Simulation summary

Within TASK on r2SCAN geometries, 4H-SiC (P63mc) with a substitutional Sn concentration of 1.3×10²¹/cm³ (2.78% of C lattice sites) (dopants: neutral and periodic, site: hexagonal, neighbors: 4 Si, lattice: undoped r2SCAN, site symmetry: 3m, SOC: off) (remark: not checked against measurements; another form is close in energy, and other methods may prefer it; the valence band edge is ill-defined) is found to have a computed mean energy of the third-lowest impurity band in the gap (above the valence band edge) of 1.16 eV, a computed bottom of the third-lowest impurity band in the gap (above the valence band edge) of 0.780 eV, a computed top of the third-lowest impurity band in the gap (above the valence band edge) of 1.47 eV, a filling of the third-lowest impurity band in the gap of 100 %, a share on Sn of the third-lowest impurity band in the gap of 34 % and a share on Sn's neighbors of the third-lowest impurity band in the gap of 20 %.